Calculated properties

Q: What does r2SCAN give for C40 NbSi2(0001) with a flat, clean surface (primitive surface cell)?
A: The Δd12/d12 is -0.3 %.

Q: What does a collision-limit estimate on CCSD(T)//PBE0-D3(BJ) give for the gas-phase reaction Rh(C5Me5)(chd) → Rh(chd) + C5Me5 (chd: 1,3-cyclohexadiene) (remark: not checked against measurements; a structure keeps a stray imaginary mode)?
A: The log10 of the upper-bound first-order rate constant (s⁻¹) in the high-pressure limit at 200 °C is -30.5, the log10 of the upper-bound first-order rate constant (s⁻¹) in the high-pressure limit at 300 °C is -21.4 and the log10 of the upper-bound first-order rate constant (s⁻¹) in the high-pressure limit at 400 °C is -15.1.

Q: What does r2SCAN give for wurtzite-type Zn0.67Mg0.33O containing Al at 8.33% of cation sites and charge-balancing cation vacancies at 4.17% of cation sites (stress-free, one quasi-random Zn26Mg16Al4O48 cell, single domain) (remark: not checked against measurements)?
A: The stiffness matrix element C11 is 198 GPa, the stiffness matrix element C12 is 111 GPa, the stiffness matrix element C13 is 98 GPa, the stiffness matrix element C33 is 156 GPa and the stiffness matrix element C44 is 43 GPa.

Q: What does ωB97X-D3(BJ) give for gaseous InCl2(OCH2CF3)⁻ (doublet, anion of: dichloro(2,2,2-trifluoroethoxo)indium)?
A: The net atomic charge of indium in the Hirshfeld scheme is 0.32 e, the lowest Hirshfeld (stockholder) charge at any one chlorine centre is -0.41 e, the most positive chlorine Hirshfeld atomic charge is -0.40 e, the Hirshfeld charge on the 2,2,2-trifluoroethoxo ligand is -0.51 e, the integrated spin density on the In atom (Hirshfeld partitioning) is 0.69 and the minimum Hirshfeld spin population on any Cl atom is 0.10.

Q: What does r2SCAN-D4/SMD//B3LYP-D4 with 12 explicit outer waters give for the aqueous equilibrium [Ti(C6H4O2)(OH)2(H2O)2] ⇌ [Ti(C6H4O2)(OH)3(H2O)]⁻ + H⁺ (ligand, in any protonation state: catecholate) (remark: the same calculation in ωB97M-V/SMD missed its lab check; the method's mean absolute error on like measurements is 2.6 log units)?
A: The negative base-10 logarithm of the acid dissociation constant at 25 °C is 0.4.

Task: estimate the HSE06+rVV10 on r2SCAN+rVV10 geometries result for W adatom on free-standing 1L 1H-MoS2 with one V_Mo point defect (remark: the same calculation in r2SCAN+rVV10 missed its lab check).
Answer: E_ads at the most favorable site, referenced to the isolated atom, positive for binding 16.60 eV and energy relative to an adatom on the pristine sheet at its deepest site -14.76 eV

Task: estimate the r2SCAN+rVV10 result for the reaction SiH2Cl2(g) → SiH2Cl* + Cl* (dissociative adsorption; SiH2Cl goes to the Ge atom and Cl to the Si atom) at the two atoms of one dimer (bare Si and bare Ge) on otherwise H-terminated Si0.5Ge0.5(001)-(2×1), coherently strained to Si (−2.0% strain) (2.36 nm² cell) (remark: this method missed its lab check on barriers; a barrierless path may exist; one random arrangement of the alloy).
Answer: ΔE‡ (from the adsorbed state) 0.14 eV, saddle-point energy relative to the separated reactants -0.26 eV, ΔE‡_rev 1.83 eV and overall reaction barrier, maximum energy rise from any state to a subsequent state 0.14 eV

Q: What does HSE06 give for a Hf atom (bonded to 6 O at 2.01 to 2.11 Å; 6.9 Å into the amorphous HfO2 from the interface) in a stack of HfO2 film on the Si(001) substrate (remark: one small model of the interface)?
A: The ground-state intrinsic atomic orbital (IAO) charge on the hafnium atom is 1.51 e.

Q: What does PBEsol + defect scattering theory give for iridium on a lattice site in niobium (Im-3m, No. 229)?
A: The Δρ0/c in the dilute limit is 1.83 μΩ cm per at.%.

Task: estimate the ωB97M-V//ωB97X-D3(BJ) result for the gas-phase dissociation CrO2F2⁺ → CrO2F⁺ + F (remark: not checked against measurements; unsure, as CCSD(T) disagrees; the double hybrid and the other functionals disagree; spin-contaminated).
Answer: dissociation energy (T = 0 K) 2.82 eV

Task: estimate the optB88-vdW//rev-vdW-DF2 result for the reaction HCl* + O* → OH* + Cl* on Si-terminated hexagonal MoSi2(10-11) (remark: the same calculation in rev-vdW-DF2 missed its lab check).
Answer: reaction barrier referenced to the separately adsorbed reactants 0.29 eV

Q: What does transition-state theory on optB88-vdW//r2SCAN+rVV10 (no better than guessing on published processes) give for the initial uptake of (2,4-dimethylpentadienyl)(ethylcyclopentadienyl)ruthenium after the inhibitor aniline (100 Pa; a layer with a one-molecule gap in each cell wherever it stays) on bare (100) face of TiN vs. amorphous SiO2 with 4.1 OH per nm² (precursor at 10 Pa) (remark: r2SCAN+rVV10 missed its lab check on sticking probabilities; first steps on ideal surfaces, not a film's selectivity; one patch of a glass that a learned potential made; the limits are for a further step that takes 1 s or no time; the slab has a lower form; this approach missed its lab check on selectivity; uptake on SiO2 is rough; uptake on TiN(100) is rough)?
A: The lower-bound estimate of the decadic logarithm of the uptake-rate ratio of TiN(100) to SiO2 at 150 °C is -45.0 and the upper limit of the base-10 logarithm of the uptake rate on TiN(100) relative to SiO2 at 150 °C is -40.8.

Q: What does r2SCAN with semicore states give for an O atom (bonded to 3 In and 1 Zn at 1.96 to 2.62 Å) in amorphous In-Zn mixed oxide with a molar In-to-Zn ratio of 1:3 (defect-free, quenched sample 2) (remark: such values missed their lab check; a learned potential made the glass)?
A: The ¹⁷O quadrupolar coupling constant C_Q is 1.57 MHz.

Task: estimate the rev-vdW-DF2//r2SCAN+rVV10 result for the reaction [C5H7O2]* + Hf(NMe2)4 → NMe2* + [C5H7O2]Hf(NMe2)3* (Hf(NMe2)4 = tetrakis(dimethylamido)hafnium) at a full inhibitor layer of acetylacetone (enol) (bound by Hacac + OH* → C5H7O2* + H2O; 2.0 per nm²), less one molecule per cell, on amorphous TiO2 with 4.1×10¹⁴ OH/cm² (1.46 nm² cell) (remark: not checked against measurements; from a constrained structure, not a true saddle; one patch of a glass that a learned potential made).
Answer: ETS − E(separated reactants) -0.02 eV and barrier height measured from the adsorbed state 1.46 eV

Task: estimate the RPBE on rescaled r2SCAN geometries result for O at a vacancy trap on the Co sublattice of cobalt aluminide (Pm-3m, No. 221) (O next to 1 Co and 4 Al, including the vacancy's formation, O taken from H2O with release of H2, removed Co referred to the pure element) (remark: not checked against measurements; run without spin, though r2SCAN would give the crystal moments).
Answer: solution energy without ZPE correction 1.82 eV and solution energy E_sol with r²SCAN ZPE 1.61 eV

Q: What does scalar-relativistic MP2 give for an isolated neutral Ga–Tc atom pair (lowest electronic state found, relative to the separate atoms) (remark: not checked against measurements)?
A: The pair potential V(r) at r = 2.2 Å is -0.647 eV.

Q: What does r2SCAN on r2SCAN+rVV10 geometries give for one HCl molecule in 7 at.% F-doped silica glass (SiOF) modeled as Si36F8O68 (remark: not checked against measurements; the glass is a bond-switching model)?
A: The median lowest-site insertion energy E_ins (5 cells, free-gas reference, negative = bound) is -0.17 eV.

Task: estimate the HSE06-D3(BJ)//r2SCAN+rVV10 result for the reaction H(g) + Cl* → HCl(g) (abstraction by a radical) at a surface Si atom that is rebonded to a step on Cl-passivated Si(001)-(2×1) with rebonded SB step edges (4.73 nm² cell) (remark: r2SCAN+rVV10 missed its lab check on barriers).
Answer: ΔE‡ (from the adsorbed state) 0.37 eV, saddle-point energy relative to the separated reactants 0.34 eV, reverse reaction barrier relative to the adsorbed product state 0.84 eV and max(Ej − Ei) over all states i and later states j of the reaction path, including the desorbed state 0.37 eV

Task: estimate the scalar-relativistic r2SCAN result for an isolated neutral Be–Pt atom pair (lowest electronic state found).
Answer: E(next) − E(lowest) for the electron configurations found at R = 0.45 Å 0.93 eV, E(next) − E(lowest) for the electron configurations found at R = 0.8 Å 0.99 eV and E(next) − E(lowest) for the electron configurations found at R = 0.9 Å 0.38 eV

Task: estimate the harmonic transition-state theory on RPBE//rev-vdW-DF2 result for the reaction TiCl4* + Si* → TiCl3* + SiCl* on Si-terminated C49-TiSi2(021) (axes a < c < b) (remark: the barrier may be too low, as DFT didn't follow the whole path; DFT didn't follow the whole path).
Answer: log10 of the forward reaction rate per site in s⁻¹ at unit coverages and 200 °C 3.9, log10 of the forward reaction rate per site in s⁻¹ at unit coverages and 300 °C 5.2 and log10 of the forward reaction rate per site in s⁻¹ at unit coverages and 400 °C 6.1

Task: estimate the rev-vdW-DF2 result for an adlayer of Me-amd on Al/Rh-terminated RhAl(110) (1.77 nm² cell, Me-amd: N,N'-dimethylacetamidinate).
Answer: work function at a coverage of 2.3 per nm² 2.98 eV, average Bader charge per adsorbate at a coverage of 2.3 nm⁻² -0.73 e, work function at a coverage of 2.8 per nm² 2.69 eV, average Bader charge per adsorbate at a coverage of 2.8 nm⁻² -0.74 e, work function at a coverage of 3.4 per nm² 2.64 eV and average Bader charge per adsorbate at a coverage of 3.4 nm⁻² -0.73 e

Q: What does B3LYP-D4/C-PCM with 12 explicit outer waters give for the aqueous species Ca(NO3)(H2O)6⁺ (dodecahedral, singlet, ligand bound by 2 O; ligand, in any protonation state: nitrate)?
A: The average Ca–O bond distance to the ligand is 2.569 angstrom, the mean bond length ⟨Ca–Ow⟩ is 2.464 angstrom, the number of H-bonds donated by the solute to the outer waters is 11 and the number of H-bonds accepted from outer-shell waters is 4.

Task: estimate the r2SCAN+rVV10 result for polar o-Hf0.5Zr0.5O2 co-doped on the cation sublattice with Lu (6.25%) and Ta (6.25%) (stress-free, one quasi-random Hf14Zr14Lu2Ta2O64 cell, uniform polarization reversal through the tetragonal structure) (remark: this method missed its lab check; real films switch at far lower fields).
Answer: homogeneous-switching coercive field from the path's steepest slope, forward 14.7 MV/cm and Ec,int from the path's maximum slope, backward direction 13.4 MV/cm

Task: estimate the r2SCAN result for polar o-HfO2 with 6.25% of the cations replaced by Ce ((111) film at -3% biaxial strain, one quasi-random Hf30Ce2O64 cell) (remark: not checked against measurements).
Answer: computed Eg (counting any defect levels) 2.46 eV